4H-AgI, free-standing 2D crystal, 1 layer thick / r2SCAN+D3(BJ) / cleavage energy: 0.24 J/m2
Cs2CeI6 (space group Fm-3m), (111) surface, 13.6 Å film / DFT-PBEsol / ionisation energy: 5.79 eV